Simulation summary

compound	system	method	remark	result
dimerized Si(100) (2×1) with a monolayer of F, one on each dimer atom	Co atom (in C7H5CoO2; bonded to 7 C) of reacted CoCp(CO)2 (inserted into a surface Si-Si bond), coverage 0.85 × 10¹⁴ cm⁻²	r2SCAN+rVV10	other products may be lower	minimum bond distance r<sub>min</sub>(Co–C) 1.74 Å; maximum Co–C bond length 2.09 Å; height along the surface normal, measured from the adsorbate-free slab's topmost heavy atom 1.5 Å
clean α-Al<sub>2</sub>O<sub>3</sub>(0001)	Co atom (bonded to 7 C) of intact adsorbed CoCp(CO)2, coverage 0.73 × 10¹⁴ cm⁻²	r2SCAN+rVV10	-	minimum bond distance r<sub>min</sub>(Co–C) 1.68 Å; maximum Co–C bond length 2.09 Å; height along the surface normal, measured from the adsorbate-free slab's topmost heavy atom 3.2 Å
surface-hydroxylated m-HfO<sub>2</sub>(-111) (2.3 OH_t and 2.3 OH_br per nm²)	Co atom (bonded to 7 C, and to Hf of the surface) of intact adsorbed CoCp(CO)2, coverage 0.76 × 10¹⁴ cm⁻²	r2SCAN+rVV10	a bond of the surface opens	minimum bond distance r<sub>min</sub>(Co–C) 1.67 Å; maximum Co–C bond length 2.10 Å; Co–Hf bond length to the surface 3.10 Å; height along the surface normal, measured from the adsorbate-free slab's topmost heavy atom 1.4 Å
clean RuAl(110) slab	Co atom (in C2CoNO3; bonded to 2 C and N, and to 2 Al of the surface) of reacted Co(CO)3(NO) (split into C2CoNO3 (on Al and Ru) and CO (on Ru)), coverage 1.00 × 10¹⁴ cm⁻²	r2SCAN+rVV10	other products may be lower	minimum bond distance r<sub>min</sub>(Co–C) 1.76 Å; maximum Co–C bond length 1.92 Å; d(Co–N) 1.80 Å; closest Co–Al contact distance to the surface 2.41 Å; longest adsorbate–surface Co–Al bond 2.52 Å; height along the surface normal, measured from the adsorbate-free slab's topmost heavy atom 1.8 Å